GaAu₂Zr (I4/mmm)
functional: DFT-HSE06
N(E) within ~0.2 eV of E_F: 0.374 states/eV per atom
Fermi velocity averaged over the Fermi surface: 6.996 10⁵ m/s

SnInRbBr₆ (P312)
functional: MACE-MPA-0 (machine-learned potential)
lowest zone-centre optic mode frequency (negative when imaginary): 10.69 cm^-1

Sc2CuAgSn2S6 (Cm), +1% uniaxial strain along [100]
functional: DFT-PBEsol
remark: without LO-TO splitting
ω_max(Γ): 361 cm^-1

hcp Cd, uniaxial strain ∥ [112̄0]: -2.25%
functional: DFT-HSE06
calculated band gap: 0.00 eV
lab value: unstrained Cd (P63/mmc): band gap 0 eV (a metal, no gap)

PbCs₂Cl₄Br₂ (I4/mmm)
functional: DFT-HSE06
lowest zone-centre optic mode frequency (negative when imaginary): 23.17 cm^-1

HfTiB₂ (Amm2)
functional: vdW-DF-cx
atomic volume: 11.7 Å³/atom

AlB₃P₄ (Cm)
functional: DFT-r2SCAN
mean nearest-neighbour (NN) distance of boron for a coordination number of 4: 2.030 Å
mean nearest-neighbour (NN) distance of aluminum for a coordination number of 4: 2.236 Å

Au₂TeS (Cmc2₁)
functional: PET-OMAD-S (machine-learned potential)
remark: without LO-TO splitting
ω_max(Γ): 275 cm^-1

BeS (P4₂/mnm)
functional: DFT-PBEsol
atomic volume: 14.8 Å³/atom

HgSnSe (Cmme), -2% biaxial strain in the (001) plane
functional: DFT (LDA)
N(E) within ~0.2 eV of E_F: 0.169 states/eV per atom
E_strain: 9.366 meV atom⁻¹
avg. in-plane stress (+ = tension): -3.131 GPa

Al2In2GaN5 (R-3m)
functional: DFT-HSE06
calculated direct gap E_g,dir: 2.970 eV

SnGeSe4 (C2/m), +1.5% biaxial strain in the (100) plane, other dimensions held
functional: rVV10
E_strain: 4.343 meV atom⁻¹
avg. in-plane stress (+ = tension): 1.778 GPa